Task: estimate the r²SCAN result for Ba6 C13 Ca6 Mg1 O39 (R3, #146).
Answer: shear modulus 29 GPa and E 76 GPa

Q: What does r²SCAN give for Ni3 Sb1 Sn1 (P6̄m2, #187)?
A: The shear modulus is 49 GPa and the E is 133 GPa.

Q: What does HSE06 give for Ca9Y2O12 (C2/m)?
A: The ΔE_f is -3.1 eV/atom.

Q: What does HSE06+D3 give for WMoSe2S2 (Cmc21)?
A: The volume is 19 Å^3/atom.

Q: What does r²SCAN give for a neutral Ni monovacancy in Ni2 Pt3 V4 (Immm, #71) (nickel-rich environment)?
A: The formation energy E_f is 2.0 eV.

Task: estimate the r²SCAN+rVV10 result for Al2 Cu1 Li1 Se4(010) surface (Pc, #7).
Answer: χ (semilocal DFT) 3.44 eV and semi-local DFT ionization potential (IP) 5.75 eV

Q: What does r²SCAN give for Cd1 P4 Si2 Zn1 (I4̄, #82)?
A: The shear modulus is 50 GPa and the E is 126 GPa.

Q: What does a photovoltaic cell's simulation (drift-diffusion, with HSE06's gap and AMSET on r²SCAN's bands) give for Ba8 S14 Se2 Ti1 Zr3 (Cmmm, #65) (light: sun, lifetime: 1, gap: HSE06, bands: semilocal)?
A: The PCE under solar illumination is 5.3 %, the V_oc under sunlight is 0.30 V, the short-circuit current per unit incident power under solar illumination is 300 mA/W and the FF under sunlight is 60 %.

Q: What does r²SCAN give for Cs1 Se30 Zr28 (Pmm2, #25) (remark: the magnetic order is undecided)?
A: The maximum local magnetic moment is 0.23 μ_B, the saturation magnetic polarisation J_s is 0.00 T, the unsigned degree of spin polarisation at E_F is 0.00 % and the lowest energy among non-FM spin configurations, referenced to FM is -4 meV per magnetic atom.

Task: estimate the r²SCAN result for a neutral O vacancy in GaAlO2 (R-3m).
Answer: ΔM_tot per vacancy 0.00 μ_B

Q: What does HSE06 give for Nd2 O4 Pd1 (I4/mmm, #139) (remark: 4f levels left out)?
A: The calculated bandgap energy is 0.6 eV.

Q: What does LDA give for the (103) surface of ScTiPd2Sn2 (P-4m2)?
A: The surface energy σ is 1.6 J m-2.